K2VCl4F2 (C2/m) was studied in r2SCAN+U, where its V–F nearest-neighbor distance equals 1.78 Å, its V–Cl nearest-neighbor distance equals 2.36 Å and its K–F nearest-neighbor distance equals 3.03 Å.
Ca2YTcO6 (P2_1/c, monoclinic) was studied in r2SCAN meta-GGA, where its Tc–O nearest-neighbor distance equals 1.95 Å, its Y–O nearest-neighbor distance equals 2.20 Å and its Ca–O nearest-neighbor distance equals 2.33 Å.
Within r2SCAN meta-GGA, Sc2NiCuGa4 (Amm2, orthorhombic) is found to have a Ni–Ga nearest-neighbor distance of 2.44 Å, a Cu–Ga nearest-neighbor distance of 2.47 Å, a Sc–Ni nearest-neighbor distance of 2.69 Å and a Sc–Cu nearest-neighbor distance of 2.72 Å.
Within r2SCAN meta-GGA, Zn2B2O5 (P-1, triclinic) is found to have a B–O nearest-neighbor distance of 1.35 Å and a Zn–O nearest-neighbor distance of 1.96 Å.
Within r2SCAN+U+rVV10, Cs2VBr4F2 (C2/m, monoclinic) is found to have a V–F nearest-neighbor distance of 1.78 Å, a V–Br nearest-neighbor distance of 2.52 Å and a Cs–F nearest-neighbor distance of 3.15 Å.
K5AuF8 (I-4, tetragonal) was studied in r2SCAN meta-GGA, where its Au–F nearest-neighbor distance equals 1.94 Å and its K–F nearest-neighbor distance equals 2.56 Å.
Zr3Ag (Pm-3n) was studied in r2SCAN meta-GGA, where its nearest-neighbour Zr–Zr distance equals 2.77 Å and its Zr–Ag nearest-neighbor distance equals 3.10 Å.
Within r2SCAN meta-GGA, La7Ag3 (P6_3mc, hexagonal) is found to have a La–Ag nearest-neighbor distance of 3.13 Å.
KIn(BF4)2 (P-3, trigonal) was studied in r2SCAN meta-GGA, where its B–F nearest-neighbor distance equals 1.40 Å, its K–F nearest-neighbor distance equals 2.63 Å and its In–F nearest-neighbor distance equals 3.01 Å.
Within r2SCAN meta-GGA, Ca2Ir2Ge2C (C2/m, monoclinic) is found to have an Ir–C nearest-neighbor distance of 1.85 Å, an Ir–Ge nearest-neighbor distance of 2.49 Å and a Ca–C nearest-neighbor distance of 2.70 Å.
Within r2SCAN meta-GGA, Ca2Pd3Al9 (Cmcm, orthorhombic) is found to have a Pd–Al nearest-neighbor distance of 2.58 Å and a Ca–Al nearest-neighbor distance of 3.06 Å.
C7H9N3O (P21/c) was studied in r2SCAN+rVV10, where its H–N nearest-neighbor distance equals 1.01 Å, its C–H nearest-neighbor distance equals 1.08 Å, its C–O nearest-neighbor distance equals 1.25 Å, its C–N nearest-neighbor distance equals 1.35 Å and its nearest-neighbour C–C distance equals 1.38 Å.
PbBeSiO4 (Cm, monoclinic) was studied in r2SCAN meta-GGA, where its Be–O nearest-neighbor distance equals 1.61 Å, its Si–O nearest-neighbor distance equals 1.62 Å and its Pb–O nearest-neighbor distance equals 2.34 Å.
Pt5GeP (P4/mmm, tetragonal) was studied in r2SCAN meta-GGA, where its Pt–P nearest-neighbor distance equals 2.43 Å and its Pt–Ge nearest-neighbor distance equals 2.76 Å.
Y3Sc4 (C2/m, monoclinic) was studied in r2SCAN meta-GGA, where its nearest-neighbour Sc–Sc distance equals 3.26 Å and its Y–Sc nearest-neighbor distance equals 3.36 Å.
Within r2SCAN+rVV10, Cs3Ac2NpS6 (C2/m, monoclinic) is found to have a Np–S nearest-neighbor distance of 2.87 Å, an Ac–S nearest-neighbor distance of 3.00 Å and a Cs–S nearest-neighbor distance of 3.51 Å.
Gd2Be2GeSi (P-6m2, hexagonal) was studied in r2SCAN meta-GGA, where its Be–Ge nearest-neighbor distance equals 2.26 Å, its Be–Si nearest-neighbor distance equals 2.26 Å and its Gd–Be nearest-neighbor distance equals 3.04 Å.
Tl2TbDySe4 (P2/m, monoclinic) was studied in r2SCAN+rVV10, where its Dy–Se nearest-neighbor distance equals 2.86 Å, its Tb–Se nearest-neighbor distance equals 2.87 Å and its Tl–Se nearest-neighbor distance equals 3.28 Å.
KCeGeS4 (P2_1, monoclinic) was studied in r2SCAN+rVV10, where its Ge–S nearest-neighbor distance equals 2.18 Å, its Ce–S nearest-neighbor distance equals 2.87 Å and its K–S nearest-neighbor distance equals 3.21 Å.
Within r2SCAN meta-GGA, LaY2Cu3 (P4/mmm, tetragonal) is found to have an Y–Cu nearest-neighbor distance of 2.95 Å and a La–Cu nearest-neighbor distance of 3.19 Å.
Within r2SCAN meta-GGA, Ac(OH)2Cl (P21/m) is found to have an O–H nearest-neighbor distance of 0.97 Å, an Ac–O nearest-neighbor distance of 2.54 Å and a H–Cl nearest-neighbor distance of 2.69 Å.
Within r2SCAN meta-GGA, Sr2IrPtSn4 (Amm2, orthorhombic) is found to have an Ir–Sn nearest-neighbor distance of 2.75 Å, a Pt–Sn nearest-neighbor distance of 2.78 Å, a Sr–Ir nearest-neighbor distance of 3.22 Å and a Sr–Pt nearest-neighbor distance of 3.23 Å.
Within r2SCAN meta-GGA, NaSr3PdO6 (R-3c, rhombohedral) is found to have a Pd–O nearest-neighbor distance of 2.00 Å, a Na–O nearest-neighbor distance of 2.38 Å and a Sr–O nearest-neighbor distance of 2.53 Å.
Hf2Nb4C3As3 (C2/c) was studied in r2SCAN meta-GGA, where its Nb–C nearest-neighbor distance equals 2.25 Å, its Hf–C nearest-neighbor distance equals 2.28 Å and its Hf–As nearest-neighbor distance equals 2.68 Å.
Within r2SCAN meta-GGA, Mg5Ga2As6 (Pbam, orthorhombic) is found to have a Ga–As nearest-neighbor distance of 2.45 Å, a nearest-neighbour As–As distance of 2.49 Å and a Mg–As nearest-neighbor distance of 2.66 Å.
C12H24CaCl2N6O7 (C2, monoclinic) was studied in r2SCAN+rVV10, where its H–Cl nearest-neighbor distance equals 2.09 Å and its Ca–O nearest-neighbor distance equals 2.32 Å.
Within r2SCAN meta-GGA, CeRu2SiC (Cmcm, orthorhombic) is found to have a Ru–C nearest-neighbor distance of 1.87 Å, a Ru–Si nearest-neighbor distance of 2.49 Å and a Ce–C nearest-neighbor distance of 2.71 Å.
Within r2SCAN+rVV10, Cs4OIBr (P21/m) is found to have a Cs–O nearest-neighbor distance of 2.56 Å, a Cs–Br nearest-neighbor distance of 3.61 Å and a Cs–I nearest-neighbor distance of 3.94 Å.
Within r2SCAN meta-GGA, Ca4Pd4Ga3 (C2/c, monoclinic) is found to have a Pd–Ga nearest-neighbor distance of 2.50 Å and a Ca–Pd nearest-neighbor distance of 2.99 Å.
Within r2SCAN meta-GGA, La2Co3IrP4 (P-4m2, tetragonal) is found to have a Co–P nearest-neighbor distance of 2.27 Å, an Ir–P nearest-neighbor distance of 2.40 Å and a La–P nearest-neighbor distance of 3.01 Å.
La3Sn4 (Cmcm, orthorhombic) was studied in r2SCAN meta-GGA, where its nearest-neighbour Sn–Sn distance equals 2.95 Å and its La–Sn nearest-neighbor distance equals 3.25 Å.
Within r2SCAN meta-GGA, Cs4SrHg3F12 (Im-3m, cubic) is found to have a Hg–F nearest-neighbor distance of 2.27 Å, a Sr–F nearest-neighbor distance of 2.36 Å and a Cs–F nearest-neighbor distance of 3.27 Å.